{"formula": "gamma-WO3", "case": "indium-on-tungsten substitution (InW) (site 2 of 2), 1 out of 8", "xc": "DFT (PBEsol)", "remark": "doubtful: the cells may differ in a second way, such as a distortion that only some of them made, so their differences needn't come from the stated change", "average bond length at the dopant site (6 nearest neighbors) [Å]": 2.082}